Calculated properties

formula, symmetry, experiment, functional, remark, result
lizardite-type Co3Si2O5(OH)4, No. 157, -, r2SCAN, -, largest atomic moment 2.56 μB
CsCrTiCl6, No. 74, -, PBE, -, formation energy -1.5 eV per atom
Ag6V2F9, No. 143, -, r²SCAN+rVV10, -, net magnetic moment 0.2 μB per atom
cubic KTaO3, -, band gap = 3.5 eV (n-type), HSE06, -, theoretical band gap 3.6 eV
TiCu2P2, No. 164, -, r2SCAN, -, net magnetic moment 0.0 μB per atom
CdB2O4, Aea2, -, r²SCANh, -, theoretical least direct gap 5.16 eV; density 4.43 g/cm³; energy above competing phases 40 meV/atom
Zr5Sb3, No. 193, -, r2SCAN, -, volume 23 Å³ per atom
LaNi2B2C, No. 139, -, PBE, -, net magnetic moment 0.0 μB per atom
KFePO4, No. 31, -, r²SCAN+U+rVV10, -, largest atomic moment 3.39 μB; magnetisation 0.00 T; lead of parallel spins over the best other order -6 meV per magnetic atom
WF3, Pm-3m, -, r²SCAN+U+rVV10, -, volume 18 Å³ per atom
PoSeS, No. 160, -, r²SCAN+rVV10, -, net magnetic moment 0.0 μB per atom
AgUF6, No. 206, -, r²SCAN+U, the magnetic order is undecided, largest atomic moment 0.89 μB; magnetisation 0.09 T; lead of parallel spins over the best other order 0.0 meV per magnetic atom